Simulation summary

TASK predicts that a regular Si atom (as a self-trapping site) near the interface of HfO2/SiO2 on Si(110) (1.6 Å into the amorphous SiO2 from interface 3, the second interface of SiO2 with HfO2, at a site bonded to 4 O) (remark: one site in one model; shallow levels aren't counted) has a stable defect charge state q from VBM to CBM of Si of 0.00 e.
HISS gives P on Si's site near the interface of Si4O5N2 on Si(001) (7.7 Å into the Si from interface 1) (remark: one site in one model; shallow levels aren't counted) a stable defect charge state q from VBM to CBM of Si of 1 e.